{"formula": "wurtzite AlN", "sg": "P63mc", "case": "Ti on Al's site, charge -1, spin 1, about C3v symmetry, nucleus: N with 4 Al at 1.89 Å, 4.26 Å from the atom with the most spin, mean of 6 alike", "xc": "PBEsol on HSE06 geometries", "isotropic hyperfine parameter A_iso of ¹⁴N [MHz]": 0.77, "¹⁴N anisotropic hyperfine constant b (A∥ = a + 2b) [MHz]": 0.08, "CQ(¹⁴N) [MHz]": -0.16, "Voronoi atomic spin population ρ [electrons]": 0.003}